Calculations on WSeTe [P-3m1] with optB88-vdW yield a density of states within about 0.2 eV of the Fermi level of 0.429 states/eV per atom.
With hybrid DFT (HSE06), we obtain for Al3Ni2 [Immm] (remark: doubtful: it relaxed to a cell whose proportions differ from the given one's by over 8%) a density of states within about 0.2 eV of the Fermi level of 0.304 states/eV per atom.
Calculations on Cu2Sb-type MnAlGe [P4/nmm] with DFT-PBEsol yield a density of states within about 0.2 eV of the Fermi level of 0.570 states/eV per atom, a spin polarisation near the Fermi level of -45.94 % and a largest spin moment on one atom of 1.803 μB. In experiments on it, the ordered moment is 1.7 μB (Cu2Sb type, for Mn, M(I) site).
With DFT (r2SCAN), we obtain for TaWGe [P4/nmm] (on the lattice of TaVGe) a density of states within about 0.2 eV of the Fermi level of 0.497 states/eV per atom, a Drude plasma energy (mean over directions) of 5.176 eV, a Drude plasma energy (in the basal plane) of 5.963 eV, a Drude plasma energy (along c) of 3.042 eV, a resistivity times mean free path, ρλ (mean over directions) of 10.86 10⁻¹⁶ Ω m² and a resistivity times mean free path, ρλ (in the basal plane) of 8.510 10⁻¹⁶ Ω m².
Calculations on ZrCoZn [Imma] with WC yield a density of states within about 0.2 eV of the Fermi level of 1.095 states/eV per atom.
Calculations on TiTa2 [I4/mmm] with r2SCAN+SOC yield a density of states within about 0.2 eV of the Fermi level of 1.751 states/eV per atom, a mean Fermi velocity of 3.218 10⁵ m/s, a Drude plasma energy (mean over directions) of 5.936 eV, a Drude plasma energy (in the basal plane) of 6.435 eV, a Drude plasma energy (along c) of 4.783 eV and a resistivity times mean free path, ρλ (mean over directions) of 5.413 10⁻¹⁶ Ω m².
Calculations on SrMgCuSi2 [I-4m2] (on the lattice of SrMgAuSi2) with DFT-PBEsol yield a density of states within about 0.2 eV of the Fermi level of 0.240 states/eV per atom, a Drude plasma energy (mean over directions) of 4.217 eV, a Drude plasma energy (in the basal plane) of 4.406 eV, a Drude plasma energy (along c) of 3.812 eV, a resistivity times mean free path, ρλ (mean over directions) of 21.17 10⁻¹⁶ Ω m² and a resistivity times mean free path, ρλ (in the basal plane) of 20.11 10⁻¹⁶ Ω m².
With DFT (LDA), we obtain for SrCuSn [P63/mmc] a density of states within about 0.2 eV of the Fermi level of 0.922 states/eV per atom.
With DFT (r2SCAN), we obtain for Zr4PdPt [P4/mmm] a density of states within about 0.2 eV of the Fermi level of 0.561 states/eV per atom.
Calculations on Ba2CuAu [P63/mmc] ([1-100] axis strained uniaxially by -0.75%) with hybrid DFT (HSE06) yield a density of states within about 0.2 eV of the Fermi level of 0.506 states/eV per atom, an energy relative to the unstrained cell of 0.264 meV/atom and a uniaxial stress, positive in tension of -0.272 GPa.
With DFT-PBEsol, we obtain for CdSnPAs [R3m] a density of states within about 0.2 eV of the Fermi level of 0.095 states/eV per atom, a shear modulus (Hill average) of 21.81 GPa, a Young's modulus (Hill average) of 57.89 GPa, an elastic constant C11 of 96.08 GPa, an elastic constant C12 of 50.65 GPa and an elastic constant C13 of 29.79 GPa.
With DFT (LDA), we obtain for Co3NiMn4 [Im-3m] a density of states within about 0.2 eV of the Fermi level of 1.218 states/eV per atom, a spin polarisation near the Fermi level of 37.68 % and a largest spin moment on one atom of 2.678 μB.
Calculations on Ti3Pd5 [P4/mmm] (+0.8% (110) biaxial strain) with DFT-PBEsol yield a density of states within about 0.2 eV of the Fermi level of 0.687 states/eV per atom, an energy relative to the unstrained cell of 2.072 meV/atom and a mean in-plane stress, positive in tension of 2.610 GPa.
With DFT (r2SCAN), we obtain for NbTi2RuN4 [P3m1] (at the lattice parameters of NbMo2RuN4) a density of states within about 0.2 eV of the Fermi level of 0.604 states/eV per atom.
With DFT (r2SCAN), we obtain for Ti4C2GeZn [P-6m2] (at the lattice parameters of Ti4C2GeSn) a density of states within about 0.2 eV of the Fermi level of 0.442 states/eV per atom.
Calculations on Co3NCl2I [Pm] with DFT (r2SCAN) yield a density of states within about 0.2 eV of the Fermi level of 0.183 states/eV per atom, a spin polarisation near the Fermi level of 66.01 % and a largest spin moment on one atom of 1.670 μB.